Simulation summary

crystal; symmetry; case; method; remark; work function [eV]
Fe-Ir compound Fe7Ir; No. 139; (100) surface plane, 10.1 Å thick; r2SCAN+rVV10; -; 4.97
L12 TaRh3; Pm-3m; (111) surface, 11.1 Å film; r2SCAN+SOC; -; 4.96
Ti2Pd2GaBi; I-42d; (110) surface, 8.6 Å film; PBEsol; -; 4.12
(010)-oriented ordered NiGe0.25Si0.75 surface; No. 31; 10.4 Å thick; HISS; -; 4.90
Ti-Pt-Ag-Al compound Ti2PtAgAl2; No. 187; (11-20) surface plane, 8.8 Å thick; LDA; -; 4.89
(110)-oriented D03 Fe3Ge surface; -; 8.0 Å thick; LDA; -; 4.98
Pd-Ag compound PdAg; No. 187; (11-20) surface plane, 8.4 Å thick; optB88-vdW; -; 4.86
Ir-In compound IrIn5; No. 140; (100) surface plane, 10.6 Å thick; optB88-vdW; -; 3.97
Y-Au-Bi compound YAuBi2; No. 129; (101) surface plane, 8.3 Å thick; r2SCAN; -; 4.18
NbRh; P21/m; (010) surface, 6.8 Å film; PBEsol; -; 4.65
chromium nickel phosphide (CrNiP); No. 62; (010) surface plane, 7.0 Å thick; PBEsol; not the ground state; 4.69
TiZn3; -; (0001) film, about 8 Å thick, with Ag for the outermost Zn; PBEsol; -; 4.67
CrIr; P-6m2; (11-20) surface, 6.6 Å film; r2SCAN+rVV10; doubtful: the cells may be in different spin or electronic states, so their differences needn't come from the stated change; 4.73
Cu-Al compound Cu11Al; No. 189; (10-10) surface plane, 7.6 Å thick; HSE06; -; 4.27
silver tin antimonide (AgSn2Sb); No. 166; (11-20) surface plane, 8.4 Å thick; HSE06; -; 4.25
Y-Co-Pd compound Y4CoPd; No. 15; (010) surface plane, 13.1 Å thick; r2SCAN+rVV10; -; 3.14
Sc-Co-Au compound Sc4Co2Au; No. 166; (0001) surface plane, 7.1 Å thick; PBEsol; -; 2.73
Ba-Rh-In compound BaRh2In; -; slab model of the (10-10) surface, thickness t ≈ 12 Å (ordered-cell indices), Co substitution at the outermost Rh sites; r2SCAN; doubtful; 3.03
Pd-Cu compound Pd3Cu; No. 194; (10-10) surface plane, 9.3 Å thick; PBEsol; -; 5.15
Ta-Ni compound Ta3Ni4; No. 139; (100) surface plane, 7.8 Å thick; r2SCAN; -; 4.05
Nb-Rh compound Nb2Rh; No. 140; (100) surface plane, 9.3 Å thick; PBEsol; -; 4.02
Ti-Ru-Sn compound Ti3Ru2Sn3; No. 189; (10-10) surface plane, 12.6 Å thick; PBEsol; -; 4.23
hafnium arsenide (HfAs); No. 63; (001) surface plane, 17.5 Å thick; r2SCAN; -; 3.27
Sc-Cu-Al compound Sc3CuAl2; -; slab model of the (101) surface, parent-cubic {310} orientation, thickness of about 12 Å, with replacement of the outermost aluminum by gallium; r2SCAN; -; 3.60
Sc-In-Al compound ScInAl; -; slab model of the (11-20) surface, thickness of about 14 Å, with substitution of the outermost Al by Mg; HISS; -; 4.20
cobalt selenide (Co5Se8); No. 216; (001) surface plane, 14.5 Å thick; LDA; -; 5.29
TiV2C; Cmcm; (010) surface, 13.0 Å film; r2SCAN; -; 3.90
La-Ag-Cu compound La2AgCu; No. 123; (110) surface plane, 10.5 Å thick; HISS; -; 2.89
Ti2AgAl3; P3m1; (11-20) surface, 4.4 Å film; PBEsol; -; 4.00
strontium bismuth arsenide (SrBiAs); No. 63; (001) surface plane, 10.8 Å thick; SG4; -; 3.50
Ca3PdCu; P21/m; (010) surface, 4.2 Å film; r2SCAN; -; 2.69
iron germanide (Fe2Ge); -; slab model of the (10-10) surface, film thickness ~11 Å; HSE12s; doubtful; 4.44